DFT results

Compound  Space group  Case  experimental value  Theory  Result
Al8Cu2Ni5Ru  #65  -  -  PET-OMat-S (machine-learned potential)  lowest zone-center optical phonon frequency (negative if imaginary) 46.22 1/cm
ordered In0.25Ga0.25Sc0.5N  #111  on the lattice of InGaAl2N4  -  PET-OMAD-S+D3(BJ) (machine-learned potential)  lowest zone-center optical phonon frequency (negative if imaginary) 104.7 1/cm
BiSbSe3  -  sheet  -  PBE+D3(BJ)  lowest zone-center optical phonon frequency (negative if imaginary) 46.29 1/cm
H2NiO2  #164  at 1 GPa  -  rev-vdW-DF2  lowest zone-center optical phonon frequency (negative if imaginary) 320.5 1/cm
4H-Ge  #194  +2.25% shear strain between [1-100] and [0001]  -  DFT-LDA  lowest zone-center optical phonon frequency (negative if imaginary) 49.88 1/cm
InGaNAs  #156  -  -  PET-MAD-S 1.6 (machine-learned potential)  lowest zone-center optical phonon frequency (negative if imaginary) 77.92 1/cm
NaPF6  #148  on the lattice of NaAsF6  -  DFT (PBEsol)  lowest zone-center optical phonon frequency (negative if imaginary) 49.30 1/cm; average high-frequency dielectric constant 1.720; zero-frequency electronic refractive index (directional average) 1.312; linear birefringence (e-ray index minus o-ray index) 0.000
HfTe2  #164  -  -  rev-vdW-DF2  lowest zone-center optical phonon frequency (negative if imaginary) 95.12 1/cm
GaN  -  -  -  DFT (PBE)  lowest zone-center optical phonon frequency (negative if imaginary) 133.4 1/cm
CdI2-type SnSe2  -  +1.8% shear strain between [1-100] and [0001]  -  rev-vdW-DF2  lowest zone-center optical phonon frequency (negative if imaginary) 118.5 1/cm
delta-TiH2  -  -0.75% biaxial strain in the (110) plane  -  PET-OMat-S (machine-learned potential)  lowest zone-center optical phonon frequency (negative if imaginary) 1069 1/cm
CaCO3  #40  at 5 GPa  CaCO3 (calcite) at ambient pressure: refractive index 1.658 (at 589 nm, one index of a birefringent crystal); CaCO3 (calcite, R-3c) at ambient pressure: electronic permittivity 2.182 (along c, extrapolated from visible refractive index, refractive index dispersion)  DFT (PBE)  lowest zone-center optical phonon frequency (negative if imaginary) 95.31 1/cm; average high-frequency dielectric constant 2.842; zero-frequency electronic refractive index (directional average) 1.686